Within r2SCAN ΔSCF on r2SCAN+rVV10 geometries, a surface Ta atom (bonded to 5 N, and to O of the adsorbate; 0.1 Å below the adsorbate-free surface's top heavy atom) beside reacted N2O (split into N2 (on Ta) and O (on Ta)) on clean c-TaN(100) with a distorted structure (coverage 0.65 × 10¹⁴ cm⁻²) (remark: its lab check passed, but had no case like this; the thin slab distorts; the surface is metastable, as it has a lower form; the slab is probably too thin, so it may be 0.4 eV off; its calibration, in a metal, may not carry over; other products may be lower) is found to have a Ta 4f7/2 binding energy (referenced to the Fermi level, calibrated to one measured line) of 24.67 eV.